Computed values

| Formula | System | Theory | Remark | Shortest F-Hf bond length between adsorbate and surface [Å] | Shortest Mo-O bond length between adsorbate and surface [Å] | Largest-magnitude change in Mo-F bond length on adsorption (signed) [Å] |
|---|---|---|---|---|---|---|
| MoF₆ adsorbed on fluorinated monoclinic HfO₂(001) with 7.6 bridging F per nm² | molecularly adsorbed at 0.95 per nm² | r²SCAN+rVV10 | partly dissociated, with a bond stretched by over 18%; one of several forms of this termination; the surface is metastable, as it has a lower form; at best metastable, as a reacted form is lower in r2SCAN+rVV10 | 2.15 | 1.84 | 0.343 |